Task: estimate the GGA-PBEsol result for the (1 0 0) facet of MnFeSi2 (P2_1) (8.9 Å film).
Answer: mean distance to the nearest neighbour 2.285 Å, distance between the film's outermost nuclei 7.519 Å and shortest distance between two atoms 2.262 Å